Calculated properties

CuZnBa₂ (P4/mmm, #123), using the Ba₂AuCu cell parameters
functional: r2SCAN
phonon resistivity ρph perpendicular to c at room temperature: 61.33 micro-ohm cm
phonon resistivity ρph parallel to c at room temperature: 56.74 micro-ohm cm
electron-phonon coupling constant λ: 1.172
average distance an electron travels between collisions at room temperature: 2.155 nm

TiZrN₂ (P4/mmm, #123)
functional: PBEsol
phonon resistivity ρph perpendicular to c at room temperature: 20.44 micro-ohm cm
phonon resistivity ρph parallel to c at room temperature: 17.09 micro-ohm cm
electron-phonon coupling constant λ: 0.858
average distance an electron travels between collisions at room temperature: 3.542 nm